First-principles data

compound  system  theory  remark  ¹⁷O NMR quadrupolar coupling parameter C_Q [MHz]
melt-quenched amorphous InGaZnO<sub>4</sub> (quench rate 3 K/ps)  O atom (bonded to 2 In, 1 Ga and 1 Zn; 2.53 Å from the defect) at an O vacancy holding one H (charge -1; as H on metal; the missing O was bonded to 2 Ga and 1 Zn; nearest metals Ga at 1.6 Å, Zn at 1.7 Å, Ga at 2.1 Å, Ga at 3.1 Å and Zn at 3.5 Å)  LAK on r2SCAN geometries  such values missed their lab check; a learned potential made the glass; it may ionize in a larger cell; metals trap two of the electrons, and in HSE06 such forms are almost never as stable as charge +1; the sign means little, as η is near 1  -1.57